Computed values

At the r2SCAN level, tetragonal Ca2RuInN (P4/mmm) shows a modulus of rigidity of 48.9 GPa, a Young's modulus of 123 GPa, a Poisson's ratio (μ) of 0.26, a mass per unit volume of 5.27 g/cc, a hydrostatic bulk modulus of 72.8 GPa and a universal anisotropic index of 3.3. At the r2SCAN level, intermetallic BaPd$_2$Al (Pmmn) shows a modulus of rigidity of 19.7 GPa, a Young's modulus of 52.9 GPa, a Poisson's ratio (μ) of 0.34, a mass per unit volume of 6.55 g/cc, a hydrostatic bulk modulus of 54.5 GPa and a universal anisotropic index of 1.0.